Computed values

lutetium yttrium telluride (Lu₆Y₄Te₁₅) (C2/m) was studied in r2SCAN+D4, where its shear modulus equals 24 GPa and its Young's modulus of elasticity equals 59 GPa.
Within r2SCAN+rVV10, InBrCl2 (Cccm) is found to have a crystallographic density D_x of 3.95 g/cm3, a signed distance to the hull of all other phases (positive above) of 1 meV atom⁻¹ and an atomization energy per atom of 2.97 eV per atom.
Within the study of a defect (r2SCAN+rVV10, against HSE06's band edges, with one trapped carrier's self-interaction removed), substitutional S on the Cl site (SCl) in ordered Tl₃CdBr₁.₅Cl₃.₅ (Pm) is found to have a ΔH_f of the defect at E_F = E_VBM + E_g/2 in its most favorable growth limit of -0.24 eV.
Within r²SCAN, the (112̄3) surface plane of Li-Sc-Rh-Ga compound LiScRh₄Ga₂ (R3̄m) is found to have a γ_surf of 1.9 J/m2.
The (041) surface plane of Mg-Cu-Ga compound MgCuGa₂ (Cmcm) was studied in r²SCAN, where its γ_surf equals 1.0 J/m2.
Within r2SCAN+rVV10, Li6AcSb3 (Immm) is found to have an average volume per atom of 25 Å³ per atom.
Hf2CuAl3 (P63/mmc) was studied in r²SCAN, where its average vacancy-set energy equals 2.15 eV.
Within optB86b-vdW, Al₇Ge₁₃Si₄Te₈(0001) surface (P3m1) is found to have a γ_surf of 0.2 J/m2.
the Co-Pt-Cu compound CoPt₂Cu (R3̄m) was studied in r²SCAN, where its K_0 equals 220 GPa.
aluminum arsenate (AlAsO₄) (P2₁/c) was studied in r²SCAN, where its net spin moment equals 0.0 μB per atom.
Ge₂O₁₂SSe₃(0001) surface (R3̄) was studied in r2SCAN+rVV10, where its γ_surf equals 0.9 J/m2.
Within HSE06, BrGeHSi₃ (P2₁/m) is found to have an average volume per atom of 25 Å³ per atom.
the Pd-Ga-Sn compound Pd₂GaSn₃ (R3̄m) was studied in r²SCAN, where its K_0 equals 92 GPa.
The (0001) surface of NaLiTlMgSbSe4 (R3m) was studied in r²SCAN, where its γ_surf equals 0.2 J/m2.
Hg4BeSe5 (I-4) was studied in HSE06, where its calculated minimum direct energy gap equals 0.62 eV.
Within r2SCAN+U+rVV10, Mn2(SeO3)3(SeO4) (P-3) is found to have a K_0 of 48 GPa.
the Zr-Ni compound Zr₃Ni (Cmcm) was studied in revTPSS, where its crystallographic density D_x equals 7.11 g/cm3 and its DOS at E_F equals 1.13 per eV per atom.
Within r²SCAN, the (010) surface plane of Ba-Pd-Sn compound BaPd₂Sn (Pnma) is found to have a γ_surf of 0.8 J/m2.
the Y-Ni compound Y₆Ni₂₃ (Fm3̄m) was studied in r²SCAN, where its crystallographic density D_x equals 7.83 g/cm3, its signed distance to the hull of all other phases (positive above) equals 49 meV atom⁻¹, its atomization energy per atom equals 4.82 eV per atom and its DOS at E_F equals 0.78 per eV per atom.
Within r²SCAN, vanadium gallium carbide (V₃Ga₂C₂) (P6₃/mmc) is found to have a crystallographic density D_x of 6.29 g/cm3, a signed distance to the hull of all other phases (positive above) of -10 meV atom⁻¹, an atomization energy per atom of 5.50 eV per atom and a DOS at E_F of 0.44 per eV per atom.
Within r²SCAN, CsH₃O₄Ti(101̄1) surface (R3̄m) is found to have a γ_surf of 0.2 J/m2.
ordered Sc₂Mg₀.₅Zn₀.₅Cu₂(130) surface (P4/m) was studied in r²SCAN, where its γ_surf equals 1.3 J/m2.
The (20-23) surface of HfCo2 (P63/mmc) was studied in r²SCAN, where its γ_surf equals 2.5 J/m2.
Within r²SCAN, the Mo-Os-Ir compound MoOsIr₃ (C2/m) (no spin) is found to have a formation energy per atom of -0.3 eV per atom.
sodium cuprate(III) (NaCuO₂) (Cmcm) was studied in r²SCAN, where its crystallographic density D_x equals 3.82 g/cm3, its signed distance to the hull of all other phases (positive above) equals 9 meV atom⁻¹ and its atomization energy per atom equals 3.81 eV per atom.
Within HSE06, RbNaGe2O5 (Pna21) is found to have a formation energy per atom of -1.8 eV per atom.
Within r2SCAN+U, Cu₂HfNd₃O₂₈PS₃Te₄ (P1) is found to have an average volume per atom of 14 Å³ per atom.
Within an estimate of Ce³⁺'s light (r2SCAN+U ΔSCF and a learned potential's force constants), Ba₂HHfLuO₅ (Pma2) (remark: in a strongly distorted host) is found to have an estimated Stokes shift of the Ce³⁺ emission of 0.77 eV and an estimated PL linewidth of each Ce(III) doublet component at T = 300 K of 396 meV.
Within r²SCAN, the Tm-Ir compound TmIr (Pm3̄m) (elements: metals) is found to have a lowest E_f (antisite pair) of 4.89 eV.
Within r²SCAN, Al₃NO₃(011̄2) surface (R3̄m) is found to have a γ_surf of 1.9 J/m2.
ordered Ge₀.₁₂₅Si₀.₈₇₅ (P4̄3m) was studied in HSE06, where its calculated band gap equals 1.0 eV.
Within r2SCAN+rVV10, BiV4O8(AsO4)3 (P-4) is found to have a formation energy per atom of -1.8 eV per atom.